DFT results

- Cu₂Pd₄AuSn intermetallic (Amm2): PET-MAD-S 1.6 (machine-learned potential) formation energy from the elements -0.3 eV atom⁻¹